Simulation summary

- B2Te2O9 in Pnnn, no. 48: HSE06 net spin moment 0.00 Bohr magnetons per atom
- MgAl2Zr7N11 in Cm, wavelength: 555, thickness: 200: r2SCAN, from the optical spectrum free-carrier plasma energy 2.90 eV